Calculated properties

compound, symmetry, system, method, remark, result
amorphous indium-zinc oxide (1:1 In:Zn), -, "Zn atom (bonded to 4 O and 1 H; to 4 O without the defect; 2.19 Å from the defect) at interstitial H (charge -1; as H on metal; nearest metals Zn at 1.6 Å, In at 1.9 Å, Zn at 2.2 Å, In at 3.2 Å and In at 3.2 Å)", LAK on r2SCAN geometries, such values missed their lab check; a learned potential made the glass; usually not the lowest form at this charge, quadrupole coupling C_Q of ⁶⁷Zn -14.4 MHz
interstitial N in the subsurface of Si-terminated NbSi2(10-12), -, "nitrogen overlayer of 4.9 atoms/nm² (5 per cell), most loosely bound atom at its most stable interstitial site 2.15–4.3 Å deep, others left adsorbed", r2SCAN+rVV10 on rescaled rev-vdW-DF2 geometries, the same calculation in rev-vdW-DF2 missed its lab check on pure metals, energy relative to N on the surface 1.63 eV
reaction Pt(MeCp)(CH3)3(g) + 9 NH3(g) → Pt(s) + 9 HCN(g) + 17 H2(g), -, -, optB88-vdW//rev-vdW-DF2, "this method missed its lab check, putting depositions too far uphill", electronic reaction energy 18.13 eV; reaction free energy with each gas at 1 bar (200 °C) 4.50 eV; reaction free energy with each gas at 1 bar (300 °C) 2.45 eV; reaction free energy with each gas at 1 bar (400 °C) 0.35 eV
amorphous In-Zn oxide (In:Zn = 1:2), -, "Zn atom (bonded to 5 O; 2.48 Å from the defect) at interstitial H (charge -1; as a hydroxyl; nearest metals Zn at 2.5 Å, In at 2.8 Å, Zn at 2.9 Å, Zn at 3.1 Å and In at 3.1 Å)", r²SCAN, "such values missed their lab check; a learned potential made the glass; it may ionize in a larger cell; metals trap two of the electrons, and in HSE06 such forms are almost never as stable as charge +1", quadrupole coupling C_Q of ⁶⁷Zn 10.4 MHz; field-gradient asymmetry η 0.80
Ni at the Σ5 (210)[001] symmetric tilt grain boundary in bcc Mo, -, one solute atom per 0.89 nm², r²SCAN, not checked against measurements, free-surface segregation energy from a substitutional site in bulk Mo (negative if bound) (solute at its most stable site on either fracture surface) -1.64 eV
the gas-phase ligand exchange Sc(C2H5)2Br + Zn(C2H5)2 → Sc(C2H5)3 + Zn(C2H5)Br, -, -, r2SCAN-D4//ωB97X-D3(BJ), not checked against measurements, reaction enthalpy at 298 K 68.5 kJ/mol
amorphous indium-zinc oxide (2:1 In:Zn), -, "O atom (bonded to 4 In at 2.15 to 2.28 Å), quenched structure 7, no defects", r²SCAN, such values missed their lab check; a learned potential made the glass, quadrupole coupling C_Q of ¹⁷O 2.28 MHz; field-gradient asymmetry η 0.41
the gas-phase protolysis BBr2Cl + HCl → BBrCl2 + HBr, -, -, CCSD(T)//ωB97X-D3(BJ), -, reaction enthalpy at 298 K -8.6 kJ/mol
reaction H2* + Cl* → HCl* + H* on Si-terminated NiSi2(111) precovered with 9.5 Cl per nm², -, supercell area of 1.15 nm², harmonic transition-state theory on optB88-vdW//rev-vdW-DF2, "the same calculation in rev-vdW-DF2 missed its lab check on clean surfaces' barriers; the surface itself rearranges; the barrier may be too high, as the path starts above the reactants' lowest state; the layer rearranges into a higher form than its reference, and a lower one may exist; DFT didn't follow the whole path", "log10 of the forward rate constant in s⁻¹ (200 °C, per site at unit coverages) -10.9; log10 of the forward rate constant in s⁻¹ (300 °C, per site at unit coverages) -7.3; log10 of the forward rate constant in s⁻¹ (400 °C, per site at unit coverages) -4.7; log10 of the backward rate constant in s⁻¹ (300 °C, per site at unit coverages) -5.7"
an N dangling bond (backed by two Si) near the interface of Si3N4 on the polar faces of Al0.25Ga0.75N, -, "2.4 Å into the amorphous Si3N4 from interface 2, the N face, (000-1), of Al0.25Ga0.75N against Si3N4, total charge 0, reaction: N-H + H′2 → N-H′ + HH′", HSE06, one path at one site in one model; an end point may not be fully relaxed; not checked against measurements, energy of the initial state relative to the neutral passivated site alone and H2 in the gas 0.41 eV
SiH3 adsorbed on Ir(211) precovered with 1.6 acac per nm², -, "1.82 nm² cell, acac: acetylacetonate", RPBE//rev-vdW-DF2, "the same calculation in rev-vdW-DF2 missed its lab check on clean surfaces; a bond is so stretched that an adsorbate may be little more than its pieces; the layer rearranges into a higher form than its reference, and a lower one may exist; an adsorbed state may be short-lived; the layer has a lower arrangement that the search missed; the search may have missed a lower arrangement of the layer", formation energy (against SiH4(g) and H2(g)) -1.77 eV
vitreous GeSe, -, "reaction Ge-Se + H2O → Ge-OH + H-Se of one molecule with one Ge-Se bond, molecular precursor state at one 89° Ge–Se–Ge bridge selected for a low transition state, bond to be broken 2.52 Å, 3 Se on the attacked Ge, 2 Ge on the leaving Se", r2SCAN+rVV10, a learned potential made the glass, Bader charge of the attacked Ge 0.71 e; Bader charge of the leaving Se -0.55 e; Bader charge of the molecule's O -1.25 e; Bader charge of the transferred H 0.59 e
atomic P adsorbed on Cu(111), -, -, r2SCAN+rVV10//rev-vdW-DF2, the same calculation in rev-vdW-DF2 missed its lab check, formation energy (against PH3(g) and H2(g)) -0.63 eV
scission of surface-bound CH3OH into surface-bound CH3 and OH on the Co/Si termination of CoSi2(110), -, -, optB88-vdW//rev-vdW-DF2, not checked against measurements, reaction energy (each species adsorbed separately) -1.37 eV
titanium silicon carbide, P63/mmc, "bismuth atom occupying a titanium lattice site, most stable of the symmetry-inequivalent sites", RPBE on r2SCAN geometries, not checked against measurements, solution energy (against bulk Bi and bulk Ti) 5.94 eV
"K-substituted Pbca Hf0.5Zr0.5O2 (antipolar orthorhombic), K/(all cations) = 6.25%, compensating O vacancy site fraction = 4.69%", -, "0 GPa, Hf15Zr15K2O61 quasirandom supercell, single configuration", r2SCAN+rVV10, -, mean Bader charge of K 0.81 e; mean Bader charge of Hf 2.72 e; mean Bader charge of Zr 2.67 e; mean Bader charge of O -1.35 e
non-crystalline In–Ga–Zn oxide with [In]:[Ga]:[Zn] = 3:2:1, -, "O atom (bonded to 3 In and 1 Zn at 1.97 to 2.17 Å), quenched structure 8, no defects", HSE06 on r2SCAN geometries, "such values missed their lab check; a learned potential made the glass; the sign means little, as η is near 1", quadrupole coupling C_Q of ¹⁷O 2.99 MHz
non-crystalline In–Ga–Zn oxide with [In]:[Ga]:[Zn] = 4:1:1, -, "In atom (bonded to 6 O; to 5 O without the defect; 1.99 Å from the defect) at an O vacancy (charge +2; the missing O was bonded to 2 In and 1 Ga; nearest metals In at 2.0 Å, Ga at 2.1 Å, In at 2.7 Å, Zn at 3.1 Å and Ga at 3.1 Å)", r²SCAN, "not checked against measurements; a learned potential made the glass; without the cell's charged background, about 0.2 eV higher per unit of positive charge; with the core hole its sign may differ", initial-state In 1s binding-energy shift (relative to its element's mean in the defect-free film) 0.74 eV; initial-state In 1s binding-energy shift (relative to the same atom without the defect) 0.33 eV
SiH2I2* → SiHI2* + H* on I-precovered Ni/Si-terminated NiSi(111) (5.2 I/nm²), -, supercell area of 1.16 nm², rev-vdW-DF2, "this method missed its lab check on clean surfaces' barriers; the layer rearranges into a higher form than its reference, and a lower one may exist", energy of the transition state relative to the gas-phase reactant 0.30 eV
hydroxylated (101) face of α-cristobalite SiO2 with 4.9 OH nm⁻² present as single silanols, -, "band of the O-C stretch of CH bonded to two C and O (mixed with the rock of CH3 bonded to C; the higher in wavenumber of 2 such; one mode per cell) at the reacting site after the step O-SiMe3* + [AlMe2(OiPr)]2 → O-Al2Me3(OiPr)2* + SiMe4 (earlier: SiMe3(NMe2) binds at O-H and loses NMe2 as HNMe2), 1.6 nm² surface cell", rev-vdW-DF2, the product may have lower forms, mean length of the stretching bonds 1.457 Å
monoclinic hafnium oxide, -, "pair made of an interstitial hydrogen atom and a calcium atom occupying a hafnium lattice site, N↑ − N↓ equivalent to 1 μB at q = 0 and 0 μB at q = -1", DD-r2SCAN, one charge is never the lowest (negative U); such values missed their lab check, "effective phonon energy (charge 0, along the 0/-1 configuration coordinate) 27 meV; relaxation energy (charge -1, from the geometry of charge 0) 1.56 eV; Huang Rhys factor (charge -1, from the geometry of charge 0) 48; effective phonon energy (charge -1, along the 0/-1 configuration coordinate) 29 meV; emission width at 0 K (electron capture at charge 0) 0.59 eV"
clean GaSb(110) surface, -, "etch step (*Sb)2(*SbBr)GaBr → the surface without it + GaBr(g) (GaBr leaving; once the site has reacted with 1 Br2), 1.58 nm² supercell", RPBE//r2SCAN+rVV10, not checked against measurements, reaction energy (to the separated products) 0.87 eV; desorption energy of the gaseous product 0.43 eV
TaF on Al-terminated Al3Ta(110) with 9.3 C atoms per nm² preadsorbed, -, supercell area of 1.4 nm², optB88-vdW//rev-vdW-DF2, the same calculation in rev-vdW-DF2 missed its lab check on clean surfaces; the surface itself rearranges; the layer rearranges into a lower form than its reference; an adsorbed state may be short-lived; the layer has a lower arrangement that the search missed; the search may have missed a lower arrangement of the layer; may include a further rebuilding of the surface, "formation energy (against Ta(s), HF(g) and H2(g)) -2.47 eV; change in adsorption energy from the clean surface (positive if weaker) -2.20 eV"
ferroelectric Pca2_1 Hf0.5Zr0.5O2(001) film sandwiched between Mo(110) electrodes under short-circuit conditions, -, "8-cation-plane ordered-alloy film, bcc Mo electrodes strained to the film's in-plane lattice, abrupt monodomain model, P referenced to cubic fluorite, top electrode's interfacial plane replaced by Pt, polarization directed toward the top interface", PBEsol with a finer k-mesh on r2SCAN+rVV10 geometries, the same calculation in HSE06 missed its lab check; an electrode reconstructed, electron barrier (interface that the polarization points away from) 1.56 eV; electron barrier (interface that the polarization points toward) 2.88 eV; hole barrier (interface that the polarization points away from) 2.53 eV; hole barrier (interface that the polarization points toward) 1.22 eV